First-principles data

Compound, Space group, System, Theory, Principal component of A(¹⁴N) with the smallest absolute value [MHz], ¹⁴N principal hyperfine coupling constant (middle by magnitude) [MHz], ¹⁴N HFC tensor principal value of greatest magnitude [MHz], Part of the ¹⁴N hyperfine constant a_iso due to core-electron spin polarization [MHz]
wurtzite AlN, P63mc, "Be on Al's site next to a vacancy of N, charge -1, spin 1/2, about Cs symmetry, nucleus: N with 4 Al at 1.86 to 1.94 Å, 4.78 Å from the atom with the most spin, mean of 2 alike", DFT-HSE06, 23.3, 23.5, 29.2, -1.39